First-principles data

| formula | space group | system | method | remark | result |
|---|---|---|---|---|---|
| monoclinic C3 Nb1 Ti2 W1 | Cm | - | MVS | doubtful: the average over energy may be far from the value at the Fermi level itself, and can even change the other way | density of electronic states g(E) within roughly 0.2 eV on either side of the Fermi level 0.385 states/eV per atom |
| TaNbRh6 | P4/mmm | - | HSE12 | - | density of electronic states g(E) within roughly 0.2 eV on either side of the Fermi level 0.288 states/eV per atom |
| hexagonal S1 Ti1 | P-6m2 | (11-20) in-plane biaxial strain of +1.6% | LDA | - | density of electronic states g(E) within roughly 0.2 eV on either side of the Fermi level 0.205 states/eV per atom; mean carrier speed at the Fermi energy 2.007 10⁵ m/s |
| Sc4Si2N | I4/mmm | on the lattice of Sc4Ge2N | PBEsol | - | density of electronic states g(E) within roughly 0.2 eV on either side of the Fermi level 0.854 states/eV per atom |
| cubic In1 Sb1 Sn1 | F-43m | - | PBEsol | - | density of electronic states g(E) within roughly 0.2 eV on either side of the Fermi level 0.683 states/eV per atom; mean carrier speed at the Fermi energy 8.954 10⁵ m/s |
| EuCu | P63/mmc | - | HSE06 | - | density of electronic states g(E) within roughly 0.2 eV on either side of the Fermi level 0.507 states/eV per atom; degree of spin polarisation around EF 27.36 %; largest on-site spin moment 7.011 Bohr magnetons |
| tetragonal Ga1 P1 Pd5 | P4/mmm | - | HSEsol | - | density of electronic states g(E) within roughly 0.2 eV on either side of the Fermi level 0.092 states/eV per atom |
| SrRhHgGa2 | P4/mmm | - | HSE06 | - | density of electronic states g(E) within roughly 0.2 eV on either side of the Fermi level 0.417 states/eV per atom |
| monoclinic Co1 Sc1 Si2 Ti1 | C2/m | (100) in-plane biaxial strain of +2% | r2SCAN | - | density of electronic states g(E) within roughly 0.2 eV on either side of the Fermi level 0.584 states/eV per atom; strain energy per atom 10.11 meV per atom; average in-plane stress (tensile positive) 5.498 GPa |
| tetragonal Ag2 Ga2 Y1 | I4/mmm | at p = 7.5 GPa | SCAN+rVV10 | - | density of electronic states g(E) within roughly 0.2 eV on either side of the Fermi level 0.473 states/eV per atom |
| rhombohedral Cu3 Mo3 Pt2 | R32 | - | r2SCAN-L | - | density of electronic states g(E) within roughly 0.2 eV on either side of the Fermi level 0.550 states/eV per atom |
| tetragonal Ir1 Pd2 | I4/mmm | - | WC | - | density of electronic states g(E) within roughly 0.2 eV on either side of the Fermi level 1.800 states/eV per atom; mean carrier speed at the Fermi energy 3.164 10⁵ m/s |
| NbWCN | P3m1 | - | WC | - | density of electronic states g(E) within roughly 0.2 eV on either side of the Fermi level 0.450 states/eV per atom |
| rhombohedral Fe1 Hg1 La2 O6 | R-3 | - | PBEsol | - | density of electronic states g(E) within roughly 0.2 eV on either side of the Fermi level 0.575 states/eV per atom; degree of spin polarisation around EF -97.80 %; largest on-site spin moment 1.740 Bohr magnetons |
| monoclinic ordered InSbS1.5Te1.5 | P2/m | +1.2% [100]/[010] shear strain | HSE06+D3(BJ) | - | density of electronic states g(E) within roughly 0.2 eV on either side of the Fermi level 0.165 states/eV per atom |
| tetragonal Ba2 Fe1 N6 Pb1 | P4/mmm | - | PBEsol | - | density of electronic states g(E) within roughly 0.2 eV on either side of the Fermi level 0.523 states/eV per atom; degree of spin polarisation around EF -12.05 %; largest on-site spin moment 1.271 Bohr magnetons |
| tetragonal Ge2 Ni2 Pt1 Ti1 | P4mm | - | HISS | - | density of electronic states g(E) within roughly 0.2 eV on either side of the Fermi level 0.610 states/eV per atom |
| rhombohedral La4 Te3 | R-3m | - | HSE06 | - | density of electronic states g(E) within roughly 0.2 eV on either side of the Fermi level 0.531 states/eV per atom |
| tetragonal Ge1 In1 Mg2 Sr1 | I4mm | at p = 4.5 GPa | PBEsol | - | density of electronic states g(E) within roughly 0.2 eV on either side of the Fermi level 0.262 states/eV per atom |
| cubic Al1 Co7 | Fm-3m | (001) in-plane biaxial strain of +1.5% | r2SCAN | - | density of electronic states g(E) within roughly 0.2 eV on either side of the Fermi level 0.628 states/eV per atom; degree of spin polarisation around EF -56.63 %; largest on-site spin moment 1.902 Bohr magnetons |
| B20 PtAl | - | - | HSE06 | - | density of electronic states g(E) within roughly 0.2 eV on either side of the Fermi level 0.161 states/eV per atom |
| cubic Ni1 Ta3 | Pm-3n | with the lattice vectors of Ta3Pd | r2SCAN+rVV10 | - | density of electronic states g(E) within roughly 0.2 eV on either side of the Fermi level 0.973 states/eV per atom; largest on-site spin moment 0.000 Bohr magnetons |
| Si4GeSn3 | P3m1 | - | PBEsol+D3(BJ) | - | density of electronic states g(E) within roughly 0.2 eV on either side of the Fermi level 0.030 states/eV per atom |
| 2H-TaSe2 | P63/mmc | - | HSE06+D3(BJ) | - | density of electronic states g(E) within roughly 0.2 eV on either side of the Fermi level 0.660 states/eV per atom |
| tetragonal Nb2 Ta5 | I4/mmm | - | rMS-RPBEl | - | density of electronic states g(E) within roughly 0.2 eV on either side of the Fermi level 1.371 states/eV per atom |
| orthorhombic B1 N2 Sc1 | Aem2 | - | r2SCAN+rVV10 | - | density of electronic states g(E) within roughly 0.2 eV on either side of the Fermi level 0.030 states/eV per atom |
| orthorhombic B2 Fe3 Tl2 | Cmmm | - | r2SCAN | - | density of electronic states g(E) within roughly 0.2 eV on either side of the Fermi level 0.492 states/eV per atom; degree of spin polarisation around EF -31.17 %; largest on-site spin moment 2.965 Bohr magnetons |
| tetragonal Hg1 Se1 Sn4 Te4 | I4mm | - | r2SCAN | - | density of electronic states g(E) within roughly 0.2 eV on either side of the Fermi level 0.254 states/eV per atom |
| tetragonal Ag1 La1 Mg1 Pb2 | I-4m2 | - | TPSS | - | density of electronic states g(E) within roughly 0.2 eV on either side of the Fermi level 0.576 states/eV per atom |
| rhombohedral B2 Ca1 O6 Y1 | R-3 | - | PBEsol | doubtful: the average over energy may be far from the value at the Fermi level itself, and can even change the other way | density of electronic states g(E) within roughly 0.2 eV on either side of the Fermi level 0.706 states/eV per atom |
| rhombohedral Mo1 Ta2 W4 | R-3m | - | PBEsol | - | density of electronic states g(E) within roughly 0.2 eV on either side of the Fermi level 0.395 states/eV per atom |
| rhombohedral Cs1 Pr1 S2 | R-3m | at p = 1 GPa | PBEsol | doubtful | density of electronic states g(E) within roughly 0.2 eV on either side of the Fermi level 1.609 states/eV per atom |